DFT results

Crystal, Space group, System, Functional, Result
C11H15CuCl2N2O2, P1, -, HSE06+D3(BJ), computed smallest direct gap 1.554 eV; hole mass (harmonic mean over directions) 3.556 m_e
orthorhombic Se₅Ta, Cmcm, +0.5% biaxial strain in the (100) plane, rVV10, "density of states within about 0.4 eV of the Fermi level 0.402 states/eV per atom; energy relative to the unstrained cell 0.239 meV/atom; mean in-plane stress, positive in tension 0.294 GPa"
tetragonal O₃SnZn, P4/mbm, -, DFT (LDA), energy of formation -1.49 eV/atom
cubic GaMo₄NiS₈, F4̄3m, -, DFT (r2SCAN), lowest optical phonon at the zone centre (negative if imaginary) 136.0 cm⁻¹